DFT results

According to rev-vdW-DF2, CH adsorbed on O-precovered Mo(110) with 10.7 O atoms per nm² (1.12 nm² of surface per periodic cell) (remark: the layer has a lower arrangement that the search missed) has a smallest bond length between C of the adsorbate and Mo of the surface of 2.10 Å and a C-H bond length of the adsorbed species of 1.11 Å.